First-principles data

compound; system; functional; remark; result
a-InGaZnO4 (cooling rate 270 K/ps); O atom (bonded to 1 In and 2 Ga at 1.82 to 2.31 Å), defect-free, melt-quenched sample 5; r2SCAN; "such values missed their lab check; a learned potential made the glass"; "NQCC C_Q for ¹⁷O -4.06 MHz; EFG asymmetry parameter η 0.89"
amorphous In2O3; "O atom (bonded to 4 In; 3.96 Å from the defect) at interstitial H (charge -1; as H on metal; nearest metals In at 1.9 Å, In at 1.9 Å, In at 2.7 Å, In at 2.7 Å and In at 3.4 Å)"; LAK on r2SCAN geometries; "such values missed their lab check; a learned potential made the glass; usually not the lowest form at this charge; includes a lasting rearrangement of the glass"; NQCC C_Q for ¹⁷O -2.15 MHz
amorphous Ga2O3; O atom (bonded to 3 Ga at 1.83 to 2.07 Å), defect-free, melt-quenched sample 1; HSE06 on r2SCAN geometries; "such values missed their lab check; a learned potential made the glass"; NQCC C_Q for ¹⁷O 6.94 MHz
amorphous ternary oxide containing indium and gallium in a mole ratio of 1 to 1; "O atom (bonded to 3 In and 1 Ga; 2.54 Å from the defect) at interstitial H (charge -1; as a hydroxyl; nearest metals In at 2.6 Å, In at 2.7 Å, Ga at 2.8 Å, In at 2.8 Å and In at 3.0 Å)"; LAK on r2SCAN geometries; "such values missed their lab check; a learned potential made the glass; the structure isn't a minimum in HSE06; metals trap two of the electrons, and in HSE06 such forms are almost never as stable as charge +1; includes a lasting rearrangement of the glass"; NQCC C_Q for ¹⁷O -2.03 MHz
amorphous ternary oxide containing indium and gallium in a mole ratio of 3 to 1; "O atom (bonded to 3 In and 1 Ga; 3.47 Å from the defect) at interstitial H (charge +1; as a hydroxyl; nearest metals Ga at 2.5 Å, In at 2.7 Å, Ga at 2.9 Å, Ga at 3.2 Å and In at 3.2 Å)"; LAK on r2SCAN geometries; "such values missed their lab check; a learned potential made the glass; the sign means little, as η is near 1"; NQCC C_Q for ¹⁷O -2.16 MHz
amorphous In-Ga-Zn oxide (In:Ga:Zn = 3:1:1); "O atom (bonded to 3 In; to 4 In without the defect; 2.96 Å from the defect) at an O vacancy (charge 0; the missing O was bonded to 1 In and 3 Zn; nearest metals In at 1.2 Å, Zn at 2.0 Å, Zn at 2.4 Å, Zn at 2.8 Å and Zn at 3.3 Å)"; HSE06 on r2SCAN geometries; "such values missed their lab check; a learned potential made the glass"; NQCC C_Q for ¹⁷O -3.18 MHz
amorphous multicomponent oxide with In, Ga and Zn cations in a mole ratio of 2:1:2; O atom (bonded to 1 In and 2 Zn at 1.90 to 2.10 Å), defect-free, melt-quenched sample 4; r2SCAN; "such values missed their lab check; a learned potential made the glass"; "NQCC C_Q for ¹⁷O 4.16 MHz; EFG asymmetry parameter η 0.88"
amorphous multicomponent oxide with In, Ga and Zn cations in a mole ratio of 1:4:1; O atom (bonded to 3 Ga at 1.85 to 1.97 Å), defect-free, melt-quenched sample 2; r2SCAN with semicore states; "such values missed their lab check; a learned potential made the glass"; NQCC C_Q for ¹⁷O 5.56 MHz